Q: What does r2SCAN give for hexagonal aluminum titanium nitride (AlTi3N2) in P63/mmc, hexagonal?
A: The calculated density is 4.64 g/cm3, the atomization energy per atom is 6.04 eV per atom and the DOS at the Fermi level is 0.50 per eV per atom.